[PBEsol+D3(BJ)] tetragonal InGa2N3 [I-4m2, no. 119], +3% [001] uniaxial strain: calculated minimum direct band gap = 0.601 eV
[PBEsol] Li2HgSe2 [I4/mmm]: mass density = 5.310 g/cc, mean nearest-neighbour distance = 2.555 Å, unit-cell edge length a = 3.849 Å, cell length c = 15.72 Å, mean Li-site bond distance (CN = 5) = 2.736 Å
[r2SCAN] ZrRh2Ni [P4/mmm]: N(E) within ~0.2 eV of EF = 1.018 states/eV per atom, Fermi-surface average of vF = 3.227 10⁵ m/s
[AM05] monoclinic AlScInN3 [P2/m, no. 10] (remark: doubtful: it includes the strain energy of another functional's geometry): formation energy = -1.03 eV/atom
[WC] palmierite-type Ba3Nb2O8 [R-3m], -1.6% biaxial strain in the (0001) plane: calculated minimum direct band gap = 4.661 eV
[HSE06] cubic Nb6InBi [Pm-3, no. 200]: calculated band gap = 0.00 eV
[PBEsol+DMFT] orthorhombic Ta2V3 [Fmmm, no. 69], at p = 4 GPa: max. long-lived d moment (PM state) = 0.336 μB, largest instantaneous d-shell magnetic moment = 1.905 μB, QP mass enhancement = 1.235
[DD-r2SCANH] ScLu2AlO6 [C2/m]: calculated minimum direct band gap = 6.420 eV